We ran HSE06 on r²SCAN geometries on an H atom (of a hydroxyl; nearest O at 0.967 and 2.83 Å; its O has Zn at 2.15 Å (which has 5 O), In at 2.21 Å (6 O), In at 2.31 Å (5 O)) at interstitial H (charge -1; as a hydroxyl; nearest metals Zn at 2.6 Å, In at 2.7 Å, In at 2.7 Å, Ga at 3.0 Å and Ga at 3.3 Å) in low-density a-InGaZnO$_4$ (ρ = 5.24 g/cm³) (remark: such values missed their lab check, which had only other elements; a learned potential made the glass; metals trap two of the electrons, and in HSE06 such forms are almost never as stable as charge +1; includes a lasting rearrangement of the glass) and found that its C_Q(²H) is 0.305 MHz and its asymmetry parameter of the nuclear quadrupole interaction is 0.02.